Computed values

## monoclinic ZrO2, Cu_Zr, charge 0, spin 1/2, about C1 symmetry, nucleus: Zr with 7 O at 2.08 to 2.18 Å, 2.08 Å from the atom with the most spin
PBEsol on HSE06 geometries results
remark: hardly checked against measurements for such a metal; the isotropic part lacks core polarization
b(⁹¹Zr) (axial hf coupling, A∥ = a + 2b): -0.36 MHz